First-principles data

threefold-coordinated C atom on a top-layer Si site (three C neighbors, one dangling bond) near the polar 4H-SiC/SiO2 interface in model 4, 0.9 Å into the 4H-SiC from interface 1, the Si face, (0001), of 4H-SiC against SiO2, total charge 0, reaction: C-H + H2O → C-OH + H2 by r²SCAN (remark: one path at one site in one model; not checked against measurements) => forward barrier 4.67 eV
nitrogen dangling bond with two Si back-bond neighbors near the interface between nitrided SiO2 and Si(001), 1.9 Å into the amorphous SiO2 from interface 2, total charge -1, reaction: N-H + H in a bond of the channel → bare N + H2 by HISS (remark: one path at one site in one model; the bonds that change differ from those named; not checked against measurements) => forward barrier 1.33 eV, reverse barrier 0.21 eV, reaction energy (final less initial state) 1.11 eV
three-coordinated Si defect (2 × Si, 1 × O neighbors) near the interface of Si(001) with a SiO2/HfO2 stack, SiO2 next to the Si, 0.5 Å into the Si from interface 4, the lower (001) face of Si against SiO2, total charge 0, reaction: Si-F → bare Si + F in a nearby bond by RPBE (remark: one path at one site in one model; the bonds that change differ from those named; not checked against measurements) => forward barrier 2.54 eV, reverse barrier 0.48 eV, reaction energy (final less initial state) 2.06 eV
an O vacancy near the interface of SiO2 on Si0.75Ge0.25(001) strained to Si, 0.9 Å into the Si0.75Ge0.25 from interface 1, total charge 0, reaction: Si-Si + HF → Si-F + H-Si by RPBE (remark: one path at one site in one model; the reactants have a lower arrangement; not checked against measurements) => forward barrier 0.81 eV, reaction energy (final less initial state) -1.21 eV
regular Al-O bond near the interface of Al2O3 on As-terminated In0.5Ga0.5As(001), 1.0 Å into the amorphous Al2O3 from interface 1, the upper As-terminated (001) face of In0.5Ga0.5As against Al2O3, total charge 0, reaction: Al-O + HF → Al-F + H-O by RPBE (remark: one path at one site in one model; the bonds that change differ from those named; not checked against measurements) => forward barrier 1.19 eV, reverse barrier 0.83 eV, reaction energy (final less initial state) 0.36 eV
an O vacancy near the interface of amorphous SiO2 on amorphous InGaZnO4, 0.3 Å into the amorphous SiO2 from interface 1, total charge +1, reaction: H in the O vacancy → the vacancy + H on a nearby anion by r²SCAN (remark: one path at one site in one model; may include a change elsewhere in the stack; not checked against measurements) => forward barrier 1.87 eV, reverse barrier 1.38 eV, reaction energy (final less initial state) 0.49 eV
N vacancy near the interface of Si3N4 on polar Al0.25Ga0.75N surfaces, 1.4 Å into the Al0.25Ga0.75N from interface 1, the metal face, (0001), of Al0.25Ga0.75N against Si3N4, total charge +2, reaction: H in the N vacancy → the vacancy + H on a nearby anion by HSE06 (remark: one path at one site in one model; not checked against measurements) => forward barrier 2.33 eV
a Si dangling bond (backed by three Si) near the interface of Al2O3 on Si(001), 0.9 Å into the Si from interface 1, the upper (001) face of Si against Al2O3, total charge 0, reaction: Si• + H2 → Si-H + H by r²SCAN+rVV10 (remark: one path at one site in one model; the bonds that change differ from those named; the released atom ends up bonded, not free; the same calculation in HSE06 missed its lab check) => forward barrier 0.95 eV, reverse barrier 1.53 eV, reaction energy (final less initial state) -0.59 eV
normal O site near the interface of an amorphous Al2O3 film on amorphous InGaZn4O7, 3.0 Å into the amorphous Al2O3 from interface 1, total charge +1, reaction: O-H → H on another O, sought towards the channel's middle by HISS (remark: one path at one site in one model; not checked against measurements) => forward barrier 0.18 eV, reverse barrier 1.67 eV, reaction energy (final less initial state) -1.49 eV
an N dangling bond (backed by three Ga) near the interface of SiO2 on the polar faces of Al0.25Ga0.75N, 1.0 Å into the Al0.25Ga0.75N from interface 2, the N face, (000-1), of Al0.25Ga0.75N against SiO2, total charge 0, reaction: N• + H2 → N-H + H by r²SCAN (remark: one path at one site in one model; not checked against measurements) => forward barrier 0.37 eV, reverse barrier 0.87 eV, reaction energy (final less initial state) -0.49 eV
normal Hf-O bond near the interface of a-HfO2 on a-InGa3Zn2O8, 3.0 Å into the amorphous HfO2 from interface 1, total charge 0, reaction: among the atoms of Hf-O + HF, a step that breaks O-Hf, O-H, O-Hf, O-Hf, Hf-O, Hf-O and Hf-F and forms Zn-O, O-Hf, O-Hf, O-Hf, O-Hf, O-Hf, O-H, Hf-F, Hf-O, Hf-F and Hf-O by r²SCAN (remark: one path at one site in one model; a more direct path may be much lower; may include a change elsewhere in the stack; more than one step, with one saddle converged; not checked against measurements) => forward barrier 1.07 eV, reverse barrier 1.01 eV
silicon dangling bond back-bonded to three nitrogen atoms near the interface of Si3N4 on polar GaN faces, 1.0 Å into the amorphous Si3N4 from interface 2, the N face, (000-1), of GaN against Si3N4, total charge 0, reaction: Si• + H2O → Si-OH + H by HSE06 (remark: one path at one site in one model; the released atom ends up bonded, not free; not checked against measurements) => forward barrier 0.31 eV
V_O near the a-HfO2/a-InGaZn4O7 interface, 2.9 Å into the amorphous InGaZn4O7 from interface 2, total charge +2, reaction: H in the O vacancy + H on a nearby anion → the vacancy + H2 by r²SCAN (remark: one path at one site in one model; the reactants have a lower arrangement; not checked against measurements) => forward barrier 0.70 eV, reaction energy (final less initial state) 0.61 eV
O3≡Ge• dangling bond near the GeO2/Ge(001) interface, 3.7 Å into the amorphous GeO2 from interface 2, total charge 0, reaction: Ge• + HCl → Ge-Cl + H by r²SCAN (remark: one path at one site in one model; the released atom ends up bonded, not free; an end point may not be fully relaxed; more than one step, with one saddle converged; the path dips below its start; not checked against measurements) => forward barrier 1.32 eV
V_N defect in the interface region of Al2O3 on GaN(0001), 0.9 Å into the GaN from interface 2, the N face, (000-1), of GaN against Al2O3, total charge +2, reaction: H in the N vacancy → the vacancy + H on a nearby anion by HISS (remark: one path at one site in one model; not checked against measurements) => forward barrier 2.17 eV
silicon dangling bond back-bonded to three silicon atoms near the interface of HfO2 with Si(001), 0.7 Å into the Si from interface 2, the lower (001) face of Si against HfO2, total charge 0, reaction: Si• + NH3 → Si-NH2 + H by r²SCAN+rVV10 (remark: one path at one site in one model; the released atom ends up bonded, not free; more than one step, with one saddle converged; not checked against measurements) => forward barrier 1.12 eV, reverse barrier 1.18 eV
normal Hf-O bond near the interface of a-HfO2 on a-In3GaZn2O8, 1.7 Å into the amorphous HfO2 from interface 2, total charge 0, reaction: Hf-O + H2 → Hf-H + H-O by r²SCAN (remark: one path at one site in one model; not checked against measurements) => forward barrier 1.13 eV, reverse barrier 0.49 eV, reaction energy (final less initial state) 0.65 eV
an O vacancy near the interface of Al2O3 on 4H-SiC(0001), 0.8 Å into the amorphous Al2O3 from interface 1, the Si face, (0001), of 4H-SiC against Al2O3, total charge +1, reaction: H in the O vacancy → the vacancy + H on a nearby anion by HISS (remark: one path at one site in one model; not checked against measurements) => forward barrier 2.88 eV
Si2N2O on Si(001), Si dangling bond (backed by three Si, a centre of the Pb family) near the interface, 0.8 Å into the Si from interface 1, total charge 0, reaction: Si-H → bare Si + H in a nearby bond by HSE06 (remark: one path at one site in one model; this method missed its lab check) => forward barrier 2.70 eV, reverse barrier 0.88 eV, reaction energy (final less initial state) 1.81 eV